DFT results

compound	theory	interfacial energy per unit area (γ_int) [J/m²]
interface between IrGe and Ge(100)	r2SCAN meta-GGA	0.914